Computed values

We ran r2SCAN meta-GGA on the 99Ru Mössbauer spectrum of tetragonal Ru2InSi [P4/mmm] and found that its ruthenium isomer shift referenced to metallic ruthenium is -0.56 mm/s, its Mössbauer quadrupole coupling of ruthenium is 0.20 mm/s, its EFG tensor eigenvalue Vzz for Ru is 2.64 ×10²¹ V/m² and its ηQ(Ru) is 0.00.

We ran r2SCAN meta-GGA on Sc2NTe [R-3m] and found that its mean atoms-in-molecules (AIM) basin volume for Sc is 10.7 Å^3, its mean atoms-in-molecules (AIM) basin volume for N is 16.9 Å^3 and its mean atoms-in-molecules (AIM) basin volume for Te is 31.1 Å^3.